crystal	system	method	remark	forward barrier [eV]	reverse barrier [eV]	reaction energy (final less initial state) [eV]
an O vacancy near the interface of HfO2/SiO2 on Si(001)	0.3 Å into the Si from interface 1, the upper (001) face of Si against SiO2, total charge 0, reaction: Si-Si + HF → Si-F + H-Si	r2SCAN+rVV10	one path at one site in one model; not checked against measurements	1.18	1.65	-0.47
a Si dangling bond (backed by two O and one Si) near the interface of SiO2 on Si(001) (model 2)	0.9 Å into the amorphous SiO2 from interface 1, total charge 0, reaction: Si-H + HCl → Si-Cl + H2	RPBE	one path at one site in one model; not checked against measurements	1.44	1.26	0.19